- vanadium tin sulfide (VSnS₄) in P2₁/c, (001) slab, 9.3 Å film: HSE calculated band gap 0.00 eV
- yttrium gold oxide (YAuO₂) in P6₃/mmc: HSE06@PBE calculated band gap 3.47 eV
- zirconium scandium silicide (Zr₆Sc₂Si) in Immm: MS-B86bl calculated band gap 0.00 eV
- tetragonal double perovskite Cs₂AgAuCl₆: DFT-LDA calculated band gap 0.56 eV
- Au₂Cu₂Sn intermetallic in P4/mbm: HSE calculated band gap 0.00 eV
- ordered Nb₅Mo₀.₅W₀.₅ in C2/m: HSEsol calculated band gap 0.00 eV
- CoCu₂ intermetallic in P2/m: HSEsol calculated band gap 0.00 eV
- SrZnOTe in P63mc, (11-20) surface, 6.2 Å film: GGA-PBEsol calculated band gap 2.45 eV
- strontium indium aluminum silicide (Sr₃InAlSi₂) in Imm2, (010) slab, 4.8 Å film: HSE12s calculated band gap 0.00 eV
- RbTeS₂ in P1: r²SCAN calculated band gap 1.38 eV
- FeSb₂O₆, (100)-oriented film, about 9 Å thick, with S for the outermost O: HSE calculated band gap 0.36 eV
- La3V2N6 in I4/mmm, (101) surface, 11.4 Å film: r²SCAN calculated band gap 0.00 eV
- sodium tin bromide (NaSnBr₃) in Cmc2₁: HSE calculated band gap 3.02 eV
- Zr₅NbFe₃Zn₃ intermetallic in Cmm2: r²SCAN calculated band gap 0.00 eV
- ScNb2O6 in P21/c, (001) surface, 5.7 Å film: PBEsol+DMFT calculated band gap 0.00 eV
- palladium germanide (Pd₅Ge) in C2/m: SOGGA calculated band gap 0.00 eV